DFT results

CaMnCoB6 [Imm2]
functional: r²SCAN
formation energy: -0.40 eV per atom